Computed values

According to RPBE//rev-vdW-DF2, the splitting of CH3N(CH3)CH2CHN(CH3)CH3* into CH3N(CH3)CH2CH* and N(CH3)2* on the (010) face of NiSi terminated by nickel and silicon (b the shortest axis, c the longest) (remark: not checked against measurements) has a reaction energy relative to isolated adsorbed species, without coadsorbate interactions of -1.04 eV.

At the optB88-vdW//rev-vdW-DF2 level, the reaction Hf(CH3)2Cp2* → Hf(cyclo[CCHCHCHCH])(CH3)2(Cp)* + H* on Si-terminated HfSi(210) (axes b < c < a) (remark: this method puts whole depositions too far uphill; an adsorbate's ring lies on the surface, and has nearly left its metal) shows a reaction energy relative to isolated adsorbed species, without coadsorbate interactions of -0.30 eV.